With HSE06, we obtain for NbPt2 in Immm (+3% [010] uniaxial strain) (remark: without LO-TO splitting) a top zone-centre optical mode of 190 1/cm.